DFT results

Compound	Space group	System	Method	Remark	Binding energy of the solute–vacancy pair (positive values mean binding) [eV]
TiSi	Pnma	Cu migration by the vacancy mechanism, on Si's site, paired with a vacancy of Si, axes b < c < a	optB86b-vdW on r2SCAN geometries	not checked against measurements	-0.03
Al3Ru2	I4/mmm	magnesium diffusion via vacancies, on the Ru sublattice, in a pair with one Ru vacancy	optB86b-vdW on r2SCAN geometries	not checked against measurements	0.35
AlSc	Pm-3m	osmium diffusion via vacancies, initial configuration Os on Sc site plus V(Sc), ground-state pair has Os shifted to the Al site	r²SCAN	not checked against measurements; the host rearranges differently round the pair and the lone vacancy	0.70
rhodium silicide (RhSi)	Pnma	iridium diffusion via vacancies, Rh sublattice, paired with V_Rh, lattice parameters b < a < c	optB86b-vdW on r2SCAN geometries	not checked against measurements	0.14
titanium nitride (TiN)	Fm-3m	osmium diffusion via vacancies, on the Ti sublattice, in a pair with one Ti vacancy	RPBE on r2SCAN geometries	not checked against measurements	0.33
molybdenum mononitride (MoN)	Pnma	scandium diffusion via vacancies, Mo-site substitution plus Mo vacancy, b < c < a cell convention	RPBE on r2SCAN geometries	not checked against measurements; the perfect host can distort, which makes this less sure; a structure wasn't relaxed in its final electronic state	0.44
hafnium diboride (HfB2)	P6/mmm	zirconium diffusion via vacancies, on the Hf sublattice, in a pair with one Hf vacancy	optB86b-vdW on r2SCAN geometries	not checked against measurements; may not be converged with the cell's size	-0.01
hafnium nitride (HfN)	Fm-3m	scandium diffusion via vacancies, on the Hf sublattice, in a pair with one Hf vacancy	PBEsol on r2SCAN geometries	not checked against measurements	0.00
RhAl	Pm-3m	Ca migration by the vacancy mechanism, on Al's site, paired with a vacancy of Al	PBEsol on r2SCAN geometries	not checked against measurements	-0.06
tungsten carbide (WC)	P-6m2	iron diffusion via vacancies, on the C sublattice, in a pair with one C vacancy	r²SCAN	not checked against measurements	1.44
ditantalum nitride (Ta2N)	P-31m	platinum diffusion via vacancies, on the Ta sublattice, in a pair with one Ta vacancy	optB86b-vdW on r2SCAN geometries	not checked against measurements; the host rearranges differently round the pair and the lone vacancy	0.52
hafnium carbide (HfC)	Fm-3m	lithium diffusion via vacancies, on the Hf sublattice, in a pair with one Hf vacancy	optB86b-vdW on r2SCAN geometries	not checked against measurements	2.48
vanadium aluminum carbide (V2AlC)	P6_3/mmc	germanium diffusion via vacancies, on the Al sublattice, in a pair with one Al vacancy	PBEsol on r2SCAN geometries	not checked against measurements	0.24
nickel disilicide (NiSi2)	Fm-3m	indium diffusion via vacancies, on the Si sublattice, in a pair with one Si vacancy	RPBE on r2SCAN geometries	not checked against measurements	0.16
niobium nitride (NbN)	P-6m2	cadmium diffusion via vacancies, on the Nb sublattice, in a pair with one Nb vacancy	r²SCAN	not checked against measurements	0.69
AlCTa2	P6_3/mmc	rhodium diffusion via vacancies, on the Al sublattice, in a pair with one Al vacancy	optB86b-vdW on r2SCAN geometries	not checked against measurements; the host rearranges differently round the pair and the lone vacancy	-0.10
niobium diboride (NbB2)	P6/mmm	vanadium diffusion via vacancies, on the Nb sublattice, in a pair with one Nb vacancy	optB86b-vdW on r2SCAN geometries	not checked against measurements	-0.03
IrAl	Pm-3m	Li migration by the vacancy mechanism, on Ir's site, paired with a vacancy of Ir	RPBE on r2SCAN geometries	not checked against measurements; may not be converged with the cell's size	-0.08
V2N	P-31m	Fe migration by the vacancy mechanism, on V's site, paired with a vacancy of V	PBEsol on r2SCAN geometries	not checked against measurements	0.42
tantalum disilicide (TaSi2)	P6_222	iridium diffusion via vacancies, on the Ta sublattice, in a pair with one Ta vacancy	optB86b-vdW on r2SCAN geometries	not checked against measurements	0.37
PtAl2	Fm-3m	Fe migration by the vacancy mechanism, on Al's site, paired with a vacancy of Al	r²SCAN	not checked against measurements	-0.01
vanadium nitride (VN)	P-6m2	indium diffusion via vacancies, substituting for V, as a complex with a vacant V site	r²SCAN	not checked against measurements; a structure wasn't relaxed in its final electronic state	0.80
CNTi2	I4_1/amd	iron diffusion via vacancies, ordered alloy, substitutional on the Ti site, paired with a Ti vacancy	optB86b-vdW on r2SCAN geometries	not checked against measurements	0.16
nickel monoaluminide (NiAl)	Pm-3m	osmium diffusion via vacancies, initial configuration Os on Al site plus V(Al), ground-state pair has Os shifted to the Ni site	r²SCAN	not checked against measurements; a lower, disordered structure isn't counted	0.44
dinickel silicide (Ni2Si)	Pnma	palladium diffusion via vacancies, Ni sublattice, paired with V_Ni, lattice parameters b < a < c	RPBE on r2SCAN geometries	not checked against measurements	0.13
trimolybdenum silicide (Mo3Si)	Pm-3n	rhodium diffusion via vacancies, on the Mo sublattice, in a pair with one Mo vacancy	PBEsol on r2SCAN geometries	not checked against measurements	0.78
ZrB2	P6/mmm	Mg migration by the vacancy mechanism, on Zr's site, paired with a vacancy of Zr	PBEsol on r2SCAN geometries	not checked against measurements; may not be converged with the cell's size	-0.30
titanium (Ti)	P6_3/mmc	iridium diffusion via vacancies, on the Ti sublattice, in a pair with one Ti vacancy	optB86b-vdW on r2SCAN geometries	not checked against measurements	0.30
Ni2Al3	P-3m1	W migration by the vacancy mechanism, on Al's site, paired with a vacancy of Al	r²SCAN	not checked against measurements	0.13
molybdenum monocarbide (MoC)	P-6m2	lanthanum diffusion via vacancies, on the Mo sublattice, in a pair with one Mo vacancy	PBEsol on r2SCAN geometries	not checked against measurements; the host rearranges differently round the pair and the lone vacancy	2.95
iridium monosilicide (IrSi)	Pnma	zirconium diffusion via vacancies, Ir sublattice, paired with V_Ir, lattice parameters b < a < c	optB86b-vdW on r2SCAN geometries	not checked against measurements; may not be converged with the cell's size	0.37
Ni3Si	Pm-3m	Ti migration by the vacancy mechanism, on Ni's site, paired with a vacancy of Ni	optB86b-vdW on r2SCAN geometries	not checked against measurements	0.15